Calculated properties

With DFT-HSE06, we obtain for CuAl2AsTe2 in I-4m2 a formation energy of -0.5 eV per atom.